DFT-r2SCAN run on Mn₂Au₃Al [P4mm], V_Al×, 24-atom cell finished: density of states within about 0.4 eV of the Fermi level = 0.273 states/eV per atom, spin polarisation near the Fermi level = 1.15 %, net spin moment of the cell = 34.57 μB, largest spin moment on one atom = 4.350 μB